First-principles data

* Rh4Pt6NiRu [P-1, no. 2]: vdW-DF2 magnetization M 0.01 μ_B/atom
* YMn3Ni2 [P6/mmm]: PBEsol+SOC (remark: not the ground state) magnetization M 0.57 μ_B/atom
* FeCo2Pt5Ni2 [P2/m]: DFT-PBEsol magnetization M 0.99 μ_B/atom
* Co5Al [P-62m, no. 189], -2% equibiaxial strain in (0001): PBEsol+SOC magnetization M 1.08 μ_B/atom